Calculated properties

Crystal, Case, Functional, Remark, Standard-state Gibbs free energy change (25 °C) [kJ/mol]
"the aqueous conversion of [Ru(C3H5O3)(H2O)4]²⁺ (octahedral, doublet, ligand bound by 1 alcohol OH and 1 carboxyl O, protonated at coordinated alcohol O) to [Ru(C3H5O3)(H2O)5]²⁺ (octahedral, doublet, ligand bound by 1 alcohol O, protonated at carboxyl O)", "balanced by liquid water; ligand, in any protonation state: L-lactate", ωB97M-V/SMD//B3LYP-D4 with 12 explicit outer waters and a learned potential's vibrations, not checked against measurements; unsure by about 10 kJ/mol; a structure keeps a stray imaginary mode, 6.0
"aqueous conversion of [Co(OH)(H2O)5]⁺ (octahedral, quartet) to [Co(OH)(H2O)3]⁺ (tetrahedral, quartet)", liquid water as the balancing species, ωB97M-V/SMD//B3LYP-D4 with no outer waters, not checked against measurements, 16.6